## free-standing (01-11) film of 6 cation layers cut from hexagonal (P-3m1) La2O3, indexing cell 3.9 × 3.9 × 6.1 Å, surface cell 2×1, HF coverage per face: 5 per 55 Å²
r2SCAN+rVV10 results
remark: not checked against measurements
γ_surf (mean of both faces, relative to the crystal and free HF at 0 K): -2.05 J/m^2
energy relative to the bulk hexagonal (P-3m1) phase and free HF at 0 K: -583.1 meV per cation
integral adsorption energy per HF, starting from the uncovered film (negative for exothermic uptake): -2.036 eV